Computed values

Ag at an interstitial site in MgPt5 [Cmmm] was studied in DFT-r2SCAN, where its change of the cell's net moment with one Ag atom added equals 0.00 μB.